Simulation summary

| compound | space group | system | functional | remark | WF [eV] |
|---|---|---|---|---|---|
| AlZnY2(110) | No. 123 | 7.5 Å slab | r2SCAN+SOC | - | 3.7 |
| LaScTiIr2 | I-4m2 | (100) surface, 4.3 Å film | TM | - | 3.1 |
| Al8Ti(100) | No. 139 | 8.6 Å slab | MVS | - | 4.3 |
| RhLaSb2(101) | No. 129 | 12.0 Å slab | rev-vdW-DF2 | - | 4.2 |
| RhTi2(110) | No. 139 | 4.3 Å slab | hybrid DFT (HSE06) | - | 4.1 |
| GaCu2NiSc4(11-20) | No. 166 | 11.4 Å slab | DFT (PBEsol) | - | 3.7 |
| Au5Ni(100) | No. 12 | 8.7 Å slab | hybrid DFT (HSE06) | - | 4.9 |
| Al4Ag5(110) | No. 139 | 12.3 Å slab | r2SCAN+rVV10 | - | 4.5 |
| ScGeTe(100) | No. 129 | 13.4 Å slab | hybrid DFT (HSE06) | - | 4.6 |
| BiPdCa(100) | No. 62 | 11.1 Å slab | r2SCAN+SOC | doubtful: the cells may differ in a second way, such as a distortion that only some of them made, so their differences needn't come from the stated change | 3.8 |
| BiY4Mg3(11-20) | No. 166 | 10.6 Å slab | HSE12s | - | 3.6 |
| Ta5ZrC6(010) | No. 65 | 20.1 Å slab | mTASK | - | 2.7 |
| Hf2RuAu6 | C2/m | (100) surface, 12.0 Å film | DFT (r2SCAN) | - | 4.4 |
| Zn2Au2Mg3(100) | No. 65 | 10.1 Å slab | DFT (LDA) | - | 4.3 |
| TiHf4C5(100) | No. 87 | 7.2 Å slab | rev-vdW-DF2 | - | 3.9 |
| GaNiPdMn(100) | No. 119 | 7.6 Å slab | DFT (PBEsol) | - | 4.5 |
| NbLi2F6(10-10) | No. 162 | 4.3 Å slab | DFT (r2SCAN) | doubtful: a missing or small moment may come from starting with too little spin, or none | 2.7 |
| Rh4NiZn | C2/m | (010) surface, 11.8 Å film | hybrid DFT (HSE06) | - | 4.2 |
| CoYb3(100) | No. 62 | 10.7 Å slab | DFT (PBEsol) | - | 2.9 |
| Mn3Zr3Ge2Si(10-10) | No. 189 | 11.3 Å slab | HSEsol | doubtful | 3.5 |
| Ga2NiRhLa(100) | No. 129 | 8.5 Å slab | hybrid DFT (HSE06) | - | 3.8 |
| Co5Ta(100) | No. 65 | 7.1 Å slab | DFT (LDA) | - | 4.5 |
| SrMgZn2Si2 | P-3m1 | (11-20) surface, 8.4 Å film | MS-PBEl | - | 3.2 |
| AuYMg2(110) | No. 63 | 12.1 Å slab | optB86b-vdW | - | 3.9 |